DFT results

## MgYAu2Zn2 (space group P-3m1), Ga substituting for Zn, 1 in 12
PET-OMAD-S (machine-learned potential) results
ΔE$_{sub}$: -0.3 eV

## AgZr$_{2}$S$_{4}$ (space group Fd$\bar{3}$m), N$_{S}$ defect, 1/32 substitution
PET-OMAD-S (machine-learned potential) results
ΔE$_{sub}$: 0.2 eV

## Pd$_{3}$Pt$_{4}$TiSi$_{8}$ (space group Pm), Co$_{Pt}$ defect (site 3 of 4), 1/8 substitution
PBEsol results
ΔE$_{sub}$: 0.5 eV

## Al$_{2}$NP (space group P3m1), Se$_{P}$ defect (site 2 of 2), 1/8 substitution
PBEsol results
ΔE$_{sub}$: 0.1 eV

## Cs3Ag2Cl3Br2 (space group Fmmm), Te substituting for Cl (next to 6 Cs), 1 in 9
MACE-MPA-0+D3(BJ) (machine-learned potential) results
ΔE$_{sub}$: 3.4 eV

## Cu$_{2}$B$_{2}$S$_{3}$Se (space group C2), As$_{S}$ defect (site 2 of 2), 1/12 substitution
HSE06 results
ΔE$_{sub}$: 1.7 eV

## Cs$_{2}$GeSb$_{2}$ (space group C2/c), In$_{Ge}$ defect, 1/6 substitution
vdW-DF results
remark: doubtful: it includes the strain energy of another functional's geometry
ΔE$_{sub}$: 0.0 eV

## double perovskite strontium aluminum tantalate (space group Fm$\bar{3}$m), Se$_{Ta}$ defect, 1/4 substitution
r2SCAN results
ΔE$_{sub}$: 10.7 eV

## thortveitite-type Sc2Ge2O7 (space group C2/m), C substituting for Ge, 1 in 6
MS0 results
remark: doubtful: it includes the strain energy of another functional's geometry
ΔE$_{sub}$: 3.4 eV

## PtRhSr$_{2}$N (space group P4/mmm), As$_{N}$ defect, 1/6 substitution
r2SCAN+SOC results
ΔE$_{sub}$: 2.1 eV

## WC-type molybdenum monocarbide, Pd$_{Mo}$ defect, 1/18 substitution
r2SCAN+SOC results
ΔE$_{sub}$: 3.5 eV

## In6P2AsSb3 (space group Pmm2), Pb substituting for In (site 6 of 6), 1 in 12
PBEsol results
ΔE$_{sub}$: 1.0 eV

## GaPt$_{5}$Mg (space group P4/mmm), In$_{Ga}$ defect, 1/4 substitution
AM05 results
remark: doubtful: it includes the strain energy of another functional's geometry
ΔE$_{sub}$: 1.1 eV

## FeB (iron monoboride) (space group Cmcm), Ni$_{Fe}$ defect, 1/12 substitution
r2SCAN results
ΔE$_{sub}$: 0.3 eV

## PdCo$_{4}$Ti$_{5}$ (space group P4/mmm), Zn$_{Co}$ defect (13-fold site), 1/16 substitution
r2SCAN results
remark: doubtful: the cell isn't fully relaxed
ΔE$_{sub}$: 0.6 eV

## SrAu8Ag3 (space group Cm), Zn substituting for Ag (next to 3 Ag, 12 Au and 1 Sr), 1 in 9
PBEsol results
ΔE$_{sub}$: 0.1 eV